Calculated properties

## orthorhombic KNaAlGaTe<sub>4</sub> in I222
PBEsol results
remark: doubtful
static dielectric constant ε<sub>0</sub>: 16

## Ge3SnSi2N8 in C2
PBEsol results
static dielectric constant ε<sub>0</sub>: 12

## orthorhombic sodium zinc cadmium sulfide Na<sub>4</sub>ZnCdS<sub>4</sub> in I222
PBEsol results
static dielectric constant ε<sub>0</sub>: 14

## Li2MgC2O6 in R-3
PBE results
static dielectric constant ε<sub>0</sub>: 8

## Cu3AgO2 in R-3m
PBE results
remark: doubtful
static dielectric constant ε<sub>0</sub>: 11

## cubic BaZrO<sub>3</sub>
PBE results
static dielectric constant ε<sub>0</sub>: 76
experiment: static permittivity 43 (cubic perovskite)

## Ga2AlP3 in I-4m2
r²SCAN results
static dielectric constant ε<sub>0</sub>: 11

## tetragonal hafnium zirconium titanium oxide Hf<sub>2</sub>ZrTiO<sub>8</sub> in P-42m
PBE results
static dielectric constant ε<sub>0</sub>: 32

## rhombohedral lanthanum scandium aluminum oxide La<sub>2</sub>ScAlO<sub>6</sub> in R-3
PBEsol results
static dielectric constant ε<sub>0</sub>: 34

## orthorhombic Si<sub>2</sub>GeN<sub>4</sub> in Imma
PBE results
static dielectric constant ε<sub>0</sub>: 15

## ScBiAl2O6 in R3
PBEsol results
static dielectric constant ε<sub>0</sub>: 28

## tetragonal yttrium lutetium vanadium oxide YLuV<sub>2</sub>O<sub>8</sub> in I-4
PBE results
static dielectric constant ε<sub>0</sub>: 18